Computed values

Zr2CoAs2 (P63/mmc) by revTPSS -> density of states within about 0.2 eV of the Fermi level 0.407 states/eV per atom, largest spin moment on one atom 0.634 μB
C4H10Cl2N6O4Zn (P21/c, No. 14), at 8 GPa by r2SCAN (remark: without LO-TO splitting) -> top optical phonon 3572 cm⁻¹